Computed values

| crystal | system | functional | remark | min. Zr-O bond distance [Å] | longest Zr-O bond distance [Å] | length of the Zr-O bond to the adsorbed species [Å] |
|---|---|---|---|---|---|---|
| hydroxylated monoclinic ZrO2 (-111) facet with 4.5 μ-OH groups per nm² | surface Zr atom (bonded to 6 O, and to O of the adsorbate; 1.7 Å below the adsorbate-free surface's top heavy atom) beside reacted CF3COOH (split into C2F3O2 (on Zr) and H (on O)), at a coverage of 0.75/nm² | r2SCAN+rVV10 | other products may be lower | 2.09 | 2.24 | 2.24 |